Simulation summary

Formula	Space group	System	Method	Result
Mg(N3)2	P2/m	-	DD-RSH-CAM	computed band gap 5.8 eV
MgNiN	P4_2/mmc	-	DFT-PBE	shear modulus 50 GPa; Young's modulus 133 GPa
Na2LuBiS4	P2/m	-	HSE06 with spin-orbit coupling	excess of the least direct gap over the band gap by HSE06 with spin-orbit coupling 0.11 eV; narrowing of HSE06's band gap by spin-orbit coupling 0.53 eV
TiNiAs	P4/nmm	-	DFT-r2SCAN	magnetic moment 0.0 μB per atom
Cs6Tl2Pb3Sn4	P1	-	DFT-HSE06	computed least direct gap 1.31 eV
BeThO3	Pm-3m	-	DD-r²SCANH with spin-orbit coupling	computed band gap 4.5 eV
V-phase Ti4Ni4Si7	-	-	DFT-r2SCAN	density 5.39 g/cm³; energy above competing phases -12 meV/atom; cohesive energy 5.39 eV/atom; states at Fermi level 0.51 per eV per atom
BaC6	P6_3/mmc	-	r²SCAN+rVV10	formation energy -0.2 eV per atom
SrCu2Ge2	I4/mmm	-	DFT-r2SCAN	magnetic moment 0.0 μB per atom
KCr2Cl5	P4/mmm	-	DFT-PBE	energy above competing phases 71 meV/atom
OsPt4InSi	P4/mmm	-	DFT-r2SCAN	volume 16 Å³ per atom
Ca2LaNbO6	P21	temperature: 300	Boltzmann equation in PET-MAD, on a structure that the potential relaxed and DFT didn't	share of the lattice thermal conductivity that is tunnelling between modes at 300 K by the Boltzmann equation in a learned potential 37 %; share of the heat-carrying phonons' scattering that is by four-phonon collisions at 300 K by the Boltzmann equation in a learned potential 11 %; free path beyond which half of the heat is carried at 300 K by the Boltzmann equation in a learned potential 9.9 nm; lattice thermal conductivity along a at 300 K by the Boltzmann equation in a learned potential 1.81 W/(m K); lattice thermal conductivity along b at 300 K by the Boltzmann equation in a learned potential 1.68 W/(m K); lattice thermal conductivity along c at 300 K by the Boltzmann equation in a learned potential 1.57 W/(m K)